Calculated properties

## Sn4S5SeTe2 (Cm), +3% biaxial strain in the (010) plane
GGA-PBEsol results
remark: doubtful: the average over energy may be far from the value at the Fermi level itself, and can even change the other way
density of states within about 0.4 eV of the Fermi level: 0.176 states/eV per atom